compound  case  functional  remark  result
hydrogen-terminated silicon (100)-(2×1) with one hydrogen atom at each end of every dimer  band of the C-C stretch of CH3 bonded to C (mixed with the rock of CH3 bonded to C; bend of CH bonded to two C and Ru; the lower in wavenumber of 2 such; one mode per cell) at the reacting site after the step Si-H* + Ru(EtCp)(dmpd) → Si-Ru(EtCp)* + Hdmpd (dmpd = 2,4-dimethylpentadienyl), simulation cell of 1.2 nm²  GGA-PBEsol  not checked against measurements; the product may have lower forms; rough, from few k-points  absolute IR intensity A per cell (E ∥ surface, both directions summed) 2.3 km/mol
hydroxyl-covered α-Al₂O₃(1-102) with terminal OH at 4.1/nm² and bridge-bonded OH at 4.1/nm²  band of the bend of OH bonded to three Al (the 2nd highest in wavenumber of 4 such; one mode per cell) at the reacting site after the step O-H* + HfCl4 → O-HfCl3* + HCl, simulation cell of 1.2 nm²  GGA-PBEsol  not checked against measurements; the product may have lower forms  out-of-plane IR intensity per cell 6.6 km/mol